Calculated properties

- Cs2ReFBr5 (I4mm), neutral cesium vacancy defect (Vac(Cs)), 36-atom cell: PBEsol (remark: not the ground state) total spin moment ms of the cell 11 μB, max. atomic spin moment ms 1.367 μB
- B2 PdAl, cobalt replacing aluminum (Co(Al)), 1 in 16: r2SCAN+rVV10 density of electronic states g(E) within roughly 0.4 eV on either side of the Fermi level 0.320 states/eV per atom, electron spin polarization in an energy window around EF -3.22 %, max. atomic spin moment ms 2.091 μB
- wurtzite zinc selenide (P63mc), calcium replacing zinc (Ca(Zn)), 1 in 24: revPBE0 theoretical largest energy gap near the Fermi level 3.056 eV, theoretical gap between the highest occupied and lowest unoccupied levels 3.056 eV [experiment: undoped ZnSe (wurtzite, P63mc): band gap 2.83 eV (300 K, direct)]
- Rb2LiTiCl6 (P-3m1): PBEsol+SOC max. atomic spin moment ms 0.851 μB, maximum on-site orbital magnetic moment (absolute value) 0.068 μB
- 1T-hafnium ditelluride (P-3m1), iodine replacing tellurium (I(Te)), 1 in 18: r2SCAN+D3(BJ) unit cell dimension a 3.973 Å, c 6.785 Å, mean distance between the dopant and its 3 nearest neighbours 2.998 Å, change in average atomic volume 0.358 %
- LaFeIrSi2 (I-4m2), (100) surface, 8.1 Å film: PBEsol surface energy γ 2.0 J/m²
- TaNbSn4 (I422): r2SCAN density of electronic states g(E) within roughly 0.4 eV on either side of the Fermi level 0.530 states/eV per atom, E_mix (ref. TaSn2 and NbSn2, both I4/mcm) -0.950 meV per atom
- TiPdZnAl(110) surface (F-43m), 10.9 Å film: PET-OMAD-S (machine-learned potential) surface energy γ 1.5 J/m²
- In2GaAlTe4 (I-42m), Cd substituting for In, 1 in 8: N12 theoretical gap between the highest occupied and lowest unoccupied levels 0.000 eV
- LaTe2S, free-standing 2D crystal: r2SCAN+SOC density of electronic states g(E) within roughly 0.4 eV on either side of the Fermi level 0.173 states/eV per atom
- Ti2GaN (P63/mmc), Ta substituting for Ti, 1 in 16: PBEsol substitution energy 1.0 eV
- TiRu3Al2(010) surface (Cmmm), 6.3 Å film: HSE06 density of electronic states g(E) within roughly 0.2 eV on either side of the Fermi level 0.360 states/eV per atom
- BeZnGe2As4 (I-4): HSE06 me* 0.21 m0
- VSnS4 (Imma): PBEsol (remark: without LO-TO splitting) highest Γ-point phonon frequency 346 cm^-1
- Sc8P3Te3S (R-3m), neutral S interstitial, 30-atom cell: SCAN+rVV10 density of electronic states g(E) within roughly 0.4 eV on either side of the Fermi level 0.455 states/eV per atom
- Ti2ZrNi4Si4 (Immm): HSE06 G_Hill 118.2 GPa, Young's modulus (Voigt–Reuss–Hill average) 293.5 GPa, Γ-point frequency of the computational cell's topmost phonon branch 461.0 cm^-1, ν_VRH 0.241, longitudinal wave speed cL in a polycrystal 7.502 km s⁻¹, speed of sound (shear waves, polycrystal) 4.381 km s⁻¹